## WSeS (P-6m2, No. 187), T = 600 K
r2SCAN+rVV10 results
median speed of heat-carrying phonons along the lowest-κ direction: 1.3 km s⁻¹
median τ of heat-carrying phonons along the direction of lowest κ: 42 ps

## BiTeSe (C2/m, No. 12), T = 600 K
r2SCAN+rVV10 results
median group speed of heat-carrying modes in the direction of best heat conduction: 1.2 km s⁻¹
median phonon lifetime (heat-carrying modes, κ_max direction): 6.5 ps

## MnPSe3 (R-3, No. 148), T = 600 K
r2SCAN+rVV10 results
median speed of heat-carrying phonons along the lowest-κ direction: 1.4 km s⁻¹
median τ of heat-carrying phonons along the direction of lowest κ: 17 ps

## HfSe2 (R-3m, No. 166), T = 600 K
r2SCAN+rVV10 results
median group speed of heat-carrying modes in the direction of best heat conduction: 2.3 km s⁻¹
median phonon lifetime (heat-carrying modes, κ_max direction): 11 ps